TiHfS$_{4}$ (space group P$\bar{3}$m1, #164)
functional: HSE06+D3(BJ)
theoretical band gap: 1.1 eV